Simulation summary

| Crystal | Space group | Method | Density of states within about 0.4 eV of the Fermi level [states/eV per atom] |
|---|---|---|---|
| CaSnZn | Cmcm, No. 63 | GGA-PBEsol | 0.266 |
| Al<sub>2</sub>CuFeRh<sub>2</sub>Ti<sub>2</sub> | P-4m2, No. 115 | GGA-PBEsol | 0.589 |